Simulation summary

Formula	Symmetry	Case	Method	Theoretical smallest direct gap [eV]
Ba2ZnAsSb	P21/m	-	HSE06	0.942
titanium(II) chloride (TiCl2)	Fmm2	-	HSE06+D3	1.632
BaZrP2	R-3m	(11-20) surface, 3.9 Å film	HSE12s	1.699
AlSiP3	Pnma	(001) surface, 9.1 Å film	HSE12s	1.061